With r2SCAN on r2SCAN+rVV10 geometries, we obtain for a surface W atom (bonded to 10 W, and to C of the adsorbate; level with the adsorbate-free surface's top heavy atom; one of 3 alike) beside reacted tricarbonyl(2,3-dimethylbutadiene)ruthenium (split into C8H10O2Ru (on W) and CO (on W)) on bare W(110) (coverage 0.88 per nm²) (remark: other products may be lower) a ground-state Bader charge of W of 0.07 e, a Bader atomic charge q(W) in the core-hole final state, hole charge counted of -0.50 e and a highest minus lowest initial-state W 4f7/2 core-level shift (CLS) among like atoms of 0.27 eV.